First-principles data

- In1 N3 Y2 (space group I4/mmm): GGA-PBEsol lattice constant a 3.404 Å, lattice constant c 14.29 Å